First-principles data

Compound; Symmetry; Case; Method; Result
Mg2GeSnO6; Cc; +0.5% biaxial strain in the (100) plane; r2SCAN meta-GGA; "hole effective mass (harmonic mean over directions) 4.750 m₀; E_strain 0.174 meV/atom; mean in-plane stress (negative in compression) 0.746 GPa"
Ta8C5; R-3m; +3% uniaxial strain along [0001]; DFT (PBE); average transverse strain -0.816 %
Si2Bi2O; I4/mmm, tetragonal; at 2 GPa; PBE+D3(BJ); mean atomic volume 28 Å^3/atom
ε-SnAg3; Pmmn, orthorhombic; uniaxial strain ∥ [100]: +2.25%; DFT (PBE); "average DOS within approximately ±0.2 eV of the Fermi level 0.282 states/eV per atom; E_strain 1.853 meV/atom; σ_uniaxial (tensile > 0) 1.479 GPa"